With r2SCAN on HSE06 geometries, we obtain for the F_i-O_i associate in diamond cubic Si (charge 0, spin 1/2, about Cs symmetry, nucleus: Si with 4 Si at 2.33 to 2.36 Å, 5.45 Å from the atom with the most spin) (remark: this charge is never the stable one; the isotropic part lacks core polarization) a Fermi-contact hyperfine coupling a for silicon-29 of -20.6 MHz and an axial component b of the ²⁹Si hyperfine tensor (A∥ = a + 2b) of -0.84 MHz. Calculations on the As_Si-V_Si associate in 4H-SiC [P63mc] (4H polytype, charge -1, spin 1, on the quasi-cubic site of Si and the quasi-cubic site of Si, about C1 symmetry, nucleus: Si with 4 C at 1.83 to 1.90 Å, 4.92 Å from the atom with the most spin) with PBEsol on HSE06 geometries (remark: the isotropic part lacks core polarization) yield a Fermi-contact hyperfine coupling a for silicon-29 of 12.1 MHz and an axial component b of the ²⁹Si hyperfine tensor (A∥ = a + 2b) of 0.07 MHz. With PBEsol on HSE06 geometries, we obtain for the point defect V_O in α-quartz SiO2 (charge +1, spin 1/2, about C1 symmetry, nucleus: Si with 4 O at 1.58 to 1.82 Å, part of the defect, 4.45 Å from the atom with the most spin) (remark: this charge is never the stable one; the isotropic part lacks core polarization) a Fermi-contact hyperfine coupling a for silicon-29 of -0.21 MHz and an axial component b of the ²⁹Si hyperfine tensor (A∥ = a + 2b) of -0.28 MHz. With DD-PBE0 on HSE06 geometries, we obtain for the P_Si-P_Si associate in beta-Si3N4 (charge +1, spin 1/2, about C1 symmetry, nucleus: Si with 4 N at 1.72 to 1.75 Å, 5.99 Å from the atom with the most spin) (remark: this charge is never the stable one; the isotropic part lacks core polarization) a Fermi-contact hyperfine coupling a for silicon-29 of -22.7 MHz and an axial component b of the ²⁹Si hyperfine tensor (A∥ = a + 2b) of -1.42 MHz. With PBEsol on HSE06 geometries, we obtain for the O_N-V_N associate in sinoite (Si2N2O) (charge -1, spin 1/2, about C1 symmetry, nucleus: Si with 1 O at 1.63 Å and 3 N at 1.71 to 1.73 Å, 5.26 Å from the atom with the most spin) (remark: the isotropic part lacks core polarization) a Fermi-contact hyperfine coupling a for silicon-29 of -33.0 MHz and an axial component b of the ²⁹Si hyperfine tensor (A∥ = a + 2b) of -2.12 MHz.